Computed values

Q: What does SevenNet-0 (machine-learned potential) give for ordered LaGa₀.₅Al₀.₅O₃ [C2/m]?
A: The incompressibility is 165 GPa.

Task: estimate the GGA-PBEsol result for Rb₂MgC₂O₆ [R-3m].
Answer: incompressibility 52 GPa

Task: estimate the LDA result for ordered TlCl₀.₅Br₀.₅ [P4/mmm].
Answer: incompressibility 35 GPa

Q: What does PET-OMat-S (machine-learned potential) give for TaMoCo6 [P4/mmm]?
A: The incompressibility is 222 GPa.

Q: What does SevenNet-0 (machine-learned potential) give for W₃VGeSi₇ [Imm2]?
A: The incompressibility is 200 GPa.

Q: What does PET-OMAD-S (machine-learned potential) give for rock-salt SiC?
A: The incompressibility is 259 GPa.
Experiment gives SiC (β (cubic), F-43m) a bulk modulus of 224 GPa.

Task: estimate the MACE-MPA-0 (machine-learned potential) result for Cu₅Pt₃Ni₂ [P2/m].
Answer: incompressibility 166 GPa

Q: What does PET-OMAD-S+D3(BJ) (machine-learned potential) give for Sb₃InS₃Se₃ [R3m]?
A: The incompressibility is 47 GPa.

Q: What does PET-OMat-S (machine-learned potential) give for ZrMoGeSi₃ [Amm2]?
A: The incompressibility is 142 GPa.

Task: estimate the GGA-PBE result for alpha-quartz GeO₂.
Answer: incompressibility 40 GPa
Experimentally, it has a bulk modulus of 30.5 GPa (quartz).

Q: What does MACE-MPA-0 (machine-learned potential) give for C [Fd-3m]?
A: The incompressibility is 359 GPa.
Experimentally, it has a bulk modulus of 443 GPa (diamond, polycrystal, CVD diamond).

Q: What does r²SCAN give for Al₃PAsSb [P3m1]?
A: The incompressibility is 71 GPa.